{"formula": "CuMgBa2", "sg": "R3m, no. 160", "xc": "HISS", "V/N [A^3/atom]": 44}
{"formula": "Zr2HfS6", "sg": "C2/m, no. 12", "xc": "DFT-PBEsol", "V/N [A^3/atom]": 22}
{"formula": "V2BiLuO8", "sg": "I-4, no. 82", "xc": "r2SCAN-L", "V/N [A^3/atom]": 12}
{"formula": "GaZnHf4", "sg": "I422, no. 97", "xc": "AM05", "V/N [A^3/atom]": 19}
{"formula": "Sr3Al2As4", "sg": "C2/c", "case": "+0.75% biaxial strain in the (100) plane", "xc": "DFT-r2SCAN", "V/N [A^3/atom]": 27}
{"formula": "GaIr2Mg", "sg": "P4/mmm, no. 123", "case": "(100) in-plane biaxial strain of +1.5%", "xc": "DFT-HSE06", "V/N [A^3/atom]": 14}
{"formula": "Sr2IrRhN2", "sg": "Pmmm", "xc": "DFT-HSE06", "V/N [A^3/atom]": 18}
{"formula": "LaPdIn2Si", "sg": "Imm2", "xc": "PET-OMat-S (machine-learned potential)", "V/N [A^3/atom]": 23}
{"formula": "CoFe2", "sg": "P-3m1, no. 164", "case": "(0001) in-plane biaxial strain of -3%", "xc": "EAM (force field)", "V/N [A^3/atom]": 11}
{"formula": "ordered Mg0.4Cd0.6Te", "sg": "I-4m2, no. 119", "xc": "PET-OMat-S (machine-learned potential)", "V/N [A^3/atom]": 36}
{"formula": "AlCu2Ag", "sg": "P4/mmm, no. 123", "xc": "DFT-PBEsol", "V/N [A^3/atom]": 13}
{"formula": "Cu4NbTi", "sg": "Immm, no. 71", "xc": "r2SCAN+D3(BJ)-ATM", "V/N [A^3/atom]": 13}
{"formula": "Bi2SrS6", "sg": "P-31m, no. 162", "xc": "SCAN", "V/N [A^3/atom]": 28}
{"formula": "PtSnS2Te2", "sg": "P2/m, no. 10", "case": "[100] axis strained uniaxially by -3.6%", "xc": "r2SCAN+rVV10+SOC", "V/N [A^3/atom]": 25}
{"formula": "Sr4TeSI2", "sg": "P2/m, no. 10", "xc": "DFT-HSE06", "V/N [A^3/atom]": 35}
{"formula": "Zr2NbCN2", "sg": "Imm2, no. 44", "xc": "DFT-PBEsol", "V/N [A^3/atom]": 12}